With r2SCAN+rVV10, we obtain for a wurtzite Al0.67Sc0.33N(0001) capacitor with short-circuited W(110) electrodes (8 cation planes thick, ordered alloy with zigzag chains of the rarer cation, bcc W strained to fit the film, abrupt single-domain model, polarized from bottom to top, with one N moved from the film's outermost layer into the electrode at the bottom interface, one per 83 Å², neutral cell, planes counted from the interface that the polarization points away from) (remark: not checked against measurements) a local cation–anion polar displacement normal to the interface at cation plane 7 of 0.51 Å and a local cation–anion polar displacement normal to the interface at cation plane 8 of 0.55 Å.

Calculations on an Ag(001) top electrode / P4mm BaTiO3(001) / SrO-terminated SrRuO3(001) bottom electrode stack under short-circuit conditions (17 cation planes thick, ending in TiO2, cubic perovskite SrRuO3 and fcc Ag strained to fit the film, abrupt single-domain model, polarized away from the top interface, reached by spontaneous reversal from the opposite polarity, planes counted from the interface that the polarization points away from) with r2SCAN+rVV10 (remark: not checked against measurements) yield a local cation–anion polar displacement normal to the interface at cation plane 7 of 0.15 Å, a local cation–anion polar displacement normal to the interface at cation plane 8 of 0.13 Å, a local cation–anion polar displacement normal to the interface at cation plane 9 of 0.15 Å, a local cation–anion polar displacement normal to the interface at cation plane 10 of 0.13 Å, a local cation–anion polar displacement normal to the interface at cation plane 11 of 0.15 Å and a local cation–anion polar displacement normal to the interface at cation plane 12 of 0.13 Å.

With r2SCAN+rVV10, we obtain for a PbZr0.5Ti0.5O3(001) thin-film capacitor (polar tetragonal P4mm phase) with Co-terminated CoAl(001) electrodes at zero bias (short circuit) (17 cation planes thick, ending in PbO, ordered alloy, CsCl-type CoAl strained to fit the film, abrupt single-domain model, planes counted from the interface that the polarization points away from) (remark: not checked against measurements) a local cation–anion polar displacement normal to the interface at cation plane 7 of 0.45 Å, a local cation–anion polar displacement normal to the interface at cation plane 8 of 0.34 Å, a local cation–anion polar displacement normal to the interface at cation plane 9 of 0.45 Å, a local cation–anion polar displacement normal to the interface at cation plane 10 of 0.34 Å, a local cation–anion polar displacement normal to the interface at cation plane 11 of 0.45 Å and a local cation–anion polar displacement normal to the interface at cation plane 12 of 0.34 Å.